Computed values

Formula  Case  Method  Remark  Core-level Ir 4f7/2 binding energy (from the Fermi level, calibrated to one measured line) [eV]  Core-level Ir 4f7/2 binding-energy shift (relative to the substrate's own line) [eV]
bare Ir(111)  surface Ir atom (bonded to 9 Ir, and to 2 Si of the adsorbate; 0.1 Å above the adsorbate-free surface's top heavy atom) beside reacted Si2H6 (split into H2Si2 (on Ir) and 4 × H (on Ir)), coverage 0.98 per nm²  RPBE ΔSCF on r2SCAN+rVV10 geometries  its lab check passed, but had no case like this; other products may be lower  60.65  -0.16